An O atom (neighbours Ga at 1.87 Å (which has 4 O), In at 2.07 Å (5 O), In at 2.24 Å (6 O); 1.81 Å from the defect) at an O vacancy (charge +2; the missing O was bonded to 2 In and 1 Ga; nearest metals Ga at 2.1 Å, In at 2.3 Å, In at 3.2 Å, In at 3.2 Å and Zn at 4.0 Å) in a-InGaZnO4 (low density, 4.75 g/cc) was studied in HSE06 on r2SCAN geometries (remark: such values missed their lab check; a learned potential made the glass; includes a lasting rearrangement of the glass), where its ¹⁷O C_Q equals 6.29 MHz and its electric field gradient asymmetry parameter equals 0.38.
Within PBEsol on r2SCAN geometries, an extra La atom in amorphous HfSiO4 (Fermi level at mid-gap) (remark: not checked against measurements; a learned potential made the glass) is found to have an equilibrium charge state of 3 e.